Computed values

Cs₂Na₃H₅ in C2/m, no. 12 / HSE06 / lowest optical phonon frequency at Γ (imaginary shown as negative) 44.87 cm⁻¹